[r2SCAN+rVV10] Rb2Na2TeSe (space group P4mm): mean electron mass = 0.26 m_e
[r2SCAN] Li4CeY3Se8 (space group R-3m, No. 166): mean electron mass = 0.57 m_e
[r2SCAN+rVV10] Rb3VTe2S2 (space group Fmm2, No. 42): mean electron mass = 1.30 m_e
[r2SCAN+U] BaVF5 (space group P2_12_12_1, No. 19): mean electron mass = 37.00 m_e